DFT results

| crystal | case | method | remark | bulk-referenced electron affinity (average of the two surfaces) [eV] |
|---|---|---|---|---|
| a free-standing (110) film of 5 cation layers cut from polar orthorhombic (Pmn21) HfO2 | indexed on a 3.4 × 5.1 × 3.8 Å cell, with 4 H2O taken up on each face per 47 Å² cell | r2SCAN+rVV10 | not checked against measurements; sensitive to the arrangement of H; the k-mesh can miss a band edge | 1.58 |
| c-ZrO2 (100) slab in vacuum (Fm-3m, 8 cation layers) | bare, held to its symmetry | HSE06 on r2SCAN+rVV10 geometries | not checked against measurements; keeps its phase only while its symmetry is held; the k-mesh can miss a band edge | 3.69 |